Calculated properties

dissociation of adsorbed NH3 into adsorbed NH2 and H on the Rh(211) surface precovered with 1.7 MeCp ligands per nm², 1.78 nm² of surface per periodic cell by r2SCAN+rVV10//rev-vdW-DF2 (remark: the same calculation in rev-vdW-DF2 missed its lab check on clean surfaces' barriers; the layer has a lower arrangement that the search missed; the slab's lower magnetic state isn't used) -> activation barrier from the adsorbed reactant 0.92 eV, reverse activation barrier from the separately adsorbed products 1.56 eV
bare Ru(0001), surface Ru atom (bonded to 9 Ru, and to C of the adsorbate; 0.1 Å above the adsorbate-free surface's top heavy atom) beside intact adsorbed 2,2,6,6-tetramethyl-3,5-heptanedione (enol), coverage 0.63 per nm² by r2SCAN+rVV10 -> shortest bond length Ru-Ru 2.62 Å, longest bond length Ru-Ru 2.78 Å, bond length Ru-C (to the adsorbate) 2.26 Å
PtAl in P213, freestanding 3.9 nm (100) film, 32-atomic-layer slab, Al/Pt termination on both sides, each cleaved 0.92 Å above the next Al/Pt layer, in-plane current along the more conductive <100> direction at 300 K, from atomic-sphere projections by DFT (r2SCAN) -> share of the ballistic conductance (layer 25 from the top, Al/Pt) 2.6 %, share of the ballistic conductance (layer 26 from the top, Al/Pt) 2.9 %, share of the ballistic conductance (layer 27 from the top, Al/Pt) 3.1 %, share of the ballistic conductance (layer 28 from the top, Al/Pt) 3.7 %, share of the ballistic conductance (layer 29 from the top, Al/Pt) 4.6 %, share of the ballistic conductance (layer 30 from the top, Al/Pt) 4.4 %
hexagonal La2O3 in P-3m1, Al on La's site next to a vacancy of La, charge -3, C1 but nearly Cs symmetry, local vibrational mode: the 2nd highest of 4 by RPBE at r2SCAN's lattice (remark: its lab check passed, but had no case like this) -> harmonic wavenumber 645 cm-1